Simulation summary

With DFT-r2SCAN, we obtain for hexagonal Cu2Ni6Co (space group P-6m2) a Cu quadrupolar coupling constant C_Q (absolute value) of 1.86 MHz and a highest zero-field quadrupole resonance frequency of the Cu nuclei of 0.931 MHz.
Calculations on double perovskite MoZnBa2O6 with DFT-r2SCAN yield an average QTAIM atomic volume of Ba of 21.1 Å³, an average QTAIM atomic volume of Zn of 8.8 Å³, an average QTAIM atomic volume of Mo of 8.3 Å³ and an average QTAIM atomic volume of O of 12.4 Å³.
Calculations on monoclinic UMgNa2S4 (space group P2/m) with DFT-r2SCAN yield a site-resolved magnetic moment (U) of 1.90 Bohr magnetons.
With DFT-r2SCAN, we obtain for BaSr2SnO5 (space group Immm) an electron effective mass along a of 0.37 m_e, a m_e* along c of 0.38 m_e and a m_e* along b of 0.46 m_e.